Calculated properties

| compound | symmetry | case | observed | functional | remark | result |
|---|---|---|---|---|---|---|
| double perovskite barium zinc tungstate | - | wavelength: 589 | - | HSE06 | - | refractive index n at 589 nm from the HSE06 band structure 2.15; birefringence at 589 nm from the HSE06 band structure 0.000 |
| CuIn$_{2}$Se$_{4}$ | I$\bar{4}$, No. 82 | (211) face | - | r²SCAN+rVV10 | perhaps lowered by a distortion | surface energy γ 0.49 J/m2 |
| MgZn3O4 | Pmn21 | - | - | r2SCAN | - | E$_{form}$ -1.95 eV per atom |
| CdAl4Sb4S | R3m | - | - | perturbation theory (r²SCAN) | - | ion-clamped dielectric constant passed to AMSET 9.2 |
| rhombohedral tin telluride | - | - | SnTe (cubic, Fm-3m): linear thermal expansion coefficient = 21 10⁻⁶/K (270 K) | r²SCAN+rVV10 | - | direction-averaged CLTE at 300 K (full QHA with r2SCAN) 10.0 ppm/K; degree of cancellation of the positive thermal expansivity contribution by negative-γ phonon modes at T = 300 K (r2SCAN meta-GGA) 27 % |
| Os3Sn7 | Im-3m | - | - | r2SCAN | - | volume 21.0 Å³/atom |
| SrHf(BO$_{3}$)$_{2}$ | R$\bar{3}$, No. 148 | - | - | PBE0 | - | volume 12.2 Å³/atom |
| low-cristobalite gallium phosphate | - | - | - | B3LYP | without LO-TO splitting | maximum zone-center phonon frequency (no LO-TO splitting) 1194 cm⁻¹ |